{"formula": "Ge2S3Te", "sg": "P3m1", "xc": "optB88-vdW", "atomic volume [A^3/atom]": 22.9}
{"formula": "Cu2NbYSi4", "sg": "P4mm", "xc": "LAK", "remark": "doubtful: it includes the strain energy of another functional's geometry", "formation energy per atom [eV atom⁻¹]": -0.31}